Formula; Space group; Method; Result
Ti2Cu2Ga3; #63; r²SCAN; net magnetic moment 0.00 μB/atom
KSrAsO4·8H2O; #109; r²SCAN; "mean Bader basin volume (K) 19.2 Å³; mean Bader basin volume (Sr) 17.1 Å³; mean Bader basin volume (H) 1.8 Å³; mean Bader basin volume (As) 8.3 Å³; mean Bader basin volume (O) 18.0 Å³"
La2ZrRh4Ge3; P-4m2; r²SCAN; "shear modulus 43.5 GPa; Young's modulus 118 GPa; Poisson ratio 0.36; density 8.60 g/cm³; hydrostatic bulk modulus 136 GPa; universal anisotropy index 0.31"
Mn2O3Br; Pnma; r²SCAN+U; "shear modulus 46.4 GPa; Young's modulus 120 GPa; Poisson ratio 0.29; density 4.80 g/cm³; hydrostatic bulk modulus 94.7 GPa; universal anisotropy index 0.99"
ZnAl4; #87; r²SCAN; resistivity times mean free path along worst axis 6.41 ×10⁻¹⁶ Ω m²
YRhF7; #14; HSE06; sizes of the largest moments within atomic spheres (Rh) 0.61 μB
perovskite YScO3; -; r²SCAN; mean electron effective mass 2.90 m_e
CsPb3Cl7; C2/m; r²SCAN shifted to the HSE06 gap+SOC; "onset of direct absorption at 1 per μm 3.59 eV; calculated onset above band gap 0.12 eV; onset of direct absorption at 10 per μm 3.72 eV; direct absorption at 589 nm 0.00 per μm; efficiency of an ideal solar cell 0.5 μm thick by direct absorption 0.9 %"